Within DFT (r2SCAN), Fr2S2Se (No. 36) is found to have a total (electronic + ionic) dielectric constant of 8.